Simulation summary

According to PET-MAD-S 1.6 (machine-learned potential), Ga3PAsSb (space group Cm) (remark: without LO-TO splitting) has a maximum zone-center phonon frequency (no LO-TO splitting) of 345 1/cm.

At the DFT (PBEsol) level, ScTaC2 (space group R-3m) (remark: without LO-TO splitting) shows a maximum zone-center phonon frequency (no LO-TO splitting) of 716 1/cm.

At the DFT (PBE) level, In2GaPAs2 (space group Imm2) (remark: without LO-TO splitting) shows a maximum zone-center phonon frequency (no LO-TO splitting) of 306 1/cm.

At the DFT (PBEsol) level, ScIn3C3 (space group P-6m2) (remark: without LO-TO splitting) shows a maximum zone-center phonon frequency (no LO-TO splitting) of 522 1/cm.

According to SevenNet-0 (machine-learned potential), Sc5InN6 (space group C2/m) (remark: without LO-TO splitting) has a maximum zone-center phonon frequency (no LO-TO splitting) of 574 1/cm.

According to MACE-MPA-0 (machine-learned potential), ScVAl2 (space group Pmmm) (remark: without LO-TO splitting) has a maximum zone-center phonon frequency (no LO-TO splitting) of 297 1/cm.

At the DFT (r2SCAN) level, ordered Mg0.5Cd0.25Zn0.25O (space group P3m1) (remark: without LO-TO splitting) shows a maximum zone-center phonon frequency (no LO-TO splitting) of 641 1/cm.

According to DFT (PBE), ordered SrHf0.5Ti0.5O3 (space group I4/m) (remark: without LO-TO splitting) has a maximum zone-center phonon frequency (no LO-TO splitting) of 796 1/cm.